compound; space group; system; method; remark; result; observed
tetragonal CdBeSi2As4; I-4; ε_[001] = -1.5%, uniaxial; WC; -; volume per atom 21.1 A^3/atom; -
orthorhombic SnPdMgSrGe; C2221; -; r²SCAN+rVV10; -; "DOS near EF (about ±0.4 eV) 0.382 states/eV per atom; formation energy referenced to the I-4m2 phases of SrMgPdGe2 and SrMgPdSn2 4.839 meV per atom"; -
Pb2SeTe; P4/nmm; +2.4% biaxial strain in the (001) plane; HISS; -; volume per atom 33.2 A^3/atom; -
tetragonal Pb2CGe; I-42d; -; DFT (r2SCAN); -; formation enthalpy 0.87 eV per atom; -
tetragonal CuTi2Ge; P4/mmm; +1% biaxial strain in (001), no Poisson relaxation; DFT (r2SCAN); doubtful: differences from other cells or methods may come from unequal k-meshes, smearings or other settings; lowest optical-branch frequency at the BZ center (negative for an imaginary mode) 110.6 cm⁻¹; -
rhombohedral Pd2Si (palladium silicide); R-3m; -; MACE-MPA-0 (machine-learned potential); -; formation enthalpy -0.60 eV per atom; Pd2Si (P-62m): formation enthalpy -240 kJ/mol (298 K)
hexagonal CuNi; P-6m2; fixed PdCu cell; hybrid DFT (HSE06); -; magnetic moment per atom 0.33 Bohr magnetons per atom; -
orthorhombic Ir5PdMo2; Amm2; -; hybrid DFT (HSE06); -; "DOS near EF (about ±0.4 eV) 0.528 states/eV per atom; maximum zone-centre phonon frequency ω_max of the modelled cell 223.3 cm⁻¹; formation energy referenced to the P63/mmc phases of MoIr3 and MoPd3 57.70 meV per atom"; -
Zn2SnSiN4; I-4; -1% biaxial strain in the (001) plane; DFT (r2SCAN); -; static k value 10.4; -
tetragonal Cu3CdPd2; P4/mmm; -; DFT-PBEsol; without LO-TO splitting; ω_max(Γ) 217 cm⁻¹; -
NbW3; Immm; at 8 GPa; HISS; -; volume per atom 15.7 A^3/atom; -
tetragonal BSi2As; I-42d; -; DFT-PBEsol; -; "shear modulus (VRH average) 84.24 GPa; VRH Young's modulus 201.9 GPa; elastic modulus C11 198.1 GPa; elastic modulus C12 68.07 GPa; elastic modulus C13 69.58 GPa; elastic modulus C33 192.6 GPa"; -
dhcp palladium; -; ε_[11-20] = -1.6%, uniaxial; hybrid DFT (HSE06); -; computed band gap 0.00 eV; unstrained Pd (phase not stated): band gap 0 eV (a metal, no gap)
YRuAl; P-6m2; -; vdW-DF2; -; volume per atom 21.3 A^3/atom; -
tetragonal Ga4Mo3VHf4; I-42m; -; DFT-PBEsol; -; "DOS near EF (about ±0.4 eV) 0.562 states/eV per atom; formation energy referenced to the P4/nmm phases of HfVGa and HfMoGa -17.94 meV per atom"; -
cubic TiCu3LiTe4; P-43m; +4.5% biaxial strain in (111), no Poisson relaxation; PET-MAD-S 1.6 (machine-learned potential); -; "strain-induced change in total energy 25.58 meV per atom; half-trace of the in-plane stress tensor (compression negative) 3.343 GPa"; -
Rh5Zn; P4/mmm; +2.4% biaxial strain in the (001) plane; SevenNet-0 (machine-learned potential); -; lowest optical-branch frequency at the BZ center (negative for an imaginary mode) 66.97 cm⁻¹; -
orthorhombic Pd3Au; Pmm2; -; EAM (force field); -; volume per atom 15.4 A^3/atom; -
D022 Ni3V; I4/mmm; +1.5% isotropic strain within the (001) plane; PET-OMAD-S (machine-learned potential); -; lowest optical-branch frequency at the BZ center (negative for an imaginary mode) 212.6 cm⁻¹; -
monoclinic ReSnS4; Cm; -; optB88-vdW; -; DOS near EF (about ±0.2 eV) 0.220 states/eV per atom; -
monoclinic Au2Y2S3O; Pm; -; DFT-PBEsol; -; effective mass of electrons 0.47 mₑ; -
tetragonal GaZn2AuBa; I4mm; -; DFT (r2SCAN); -; "DOS near EF (about ±0.2 eV) 0.503 states/eV per atom; intraband plasma frequency ωp (isotropic average) 4.123 eV; in-plane Drude plasma frequency 4.022 eV; c-axis unscreened plasma energy 4.317 eV; ρ × λ (directional average) 18.99 10⁻¹⁶ Ω m²; ρλ figure of merit for basal-plane transport 17.09 10⁻¹⁶ Ω m²"; -
monoclinic ordered Cd0.75Hg0.25O; P2/m; -; rVV10; -; volume per atom 14.0 A^3/atom; -
ScAu3Al2; P4/mmm; -; DFT (LDA); -; DOS near EF (about ±0.2 eV) 0.427 states/eV per atom; -
NaCuGaBO4; I-4; -; DFT-PBEsol; -; "elastic modulus C33 124.4 GPa; elastic modulus C44 79.70 GPa; Poisson's ratio (Hill) 0.343; speed of sound (longitudinal, polycrystalline) 6.382 km s⁻¹; transverse sound velocity vt of the polycrystalline aggregate 3.119 km s⁻¹; elastic-constant Debye temperature TD 484.2 K"; -
tetragonal TiTaSb; P4/nmm; -; DFT-PBEsol; without LO-TO splitting; ω_max(Γ) 330 cm⁻¹; -
tetragonal Al4Zn3La2Ag; P-4m2; -; DFT-PBEsol; without LO-TO splitting; ω_max(Γ) 305 cm⁻¹; -
monoclinic ZnAg2SiS2TeSe; Cm; -; MACE-MPA-0 (machine-learned potential); -; "shear modulus (VRH average) 14.63 GPa; VRH Young's modulus 39.66 GPa; maximum zone-centre phonon frequency ω_max of the modelled cell 417.0 cm⁻¹; formation energy referenced to the Fmm2 phases of Ag2ZnSiS2Te2 and Ag2ZnSiS2Se2 -0.174 meV per atom; Poisson's ratio (Hill) 0.355; speed of sound (longitudinal, polycrystalline) 3.638 km s⁻¹"; -
cubic AlZnCuSc; F-43m; -; BEEF-vdW; -; "DOS near EF (about ±0.2 eV) 0.292 states/eV per atom; Fermi velocity averaged over the Fermi surface 7.930 10⁵ m/s; intraband plasma frequency ωp (isotropic average) 5.667 eV; ρ × λ (directional average) 12.06 10⁻¹⁶ Ω m²"; -
NbSe2; R-3m; -; HSE06+D3(BJ); -; computed band gap 0.00 eV; NbSe2 (trigonal prismatic polymorph): band gap 0 eV (a metal, no gap)
triclinic ordered Cs1.5Rb0.5PdTe0.5Se1.5; P1; -; DFT-PBEsol; doubtful; static k value 10.7; -
A15 GaMo3; Pm-3n; -; DFT (LDA); -; DOS near EF (about ±0.4 eV) 0.419 states/eV per atom; -